{"compound": "acetylacetone (enol) adsorbed on Si(111), with one Cl on each top Si atom", "system": "0.87 intact molecules per nm²", "method": "r2SCAN+rVV10", "minimum nonbonded O(ads)···Cl(surf) distance [Å]": 3.16}